According to LDA (VWN), GaCo3Mg2 (space group R-3m, No. 166) (+2% (0001) biaxial strain) has an average DOS within approximately ±0.2 eV of the Fermi level of 1.080 states/eV per atom, a spin polarization near EF of -60.24 % and a maximum local spin moment of 1.206 μ_B.
At the r2SCAN level, Cu4CaAs2 (space group R-3m, No. 166) shows an average DOS within approximately ±0.2 eV of the Fermi level of 0.189 states/eV per atom.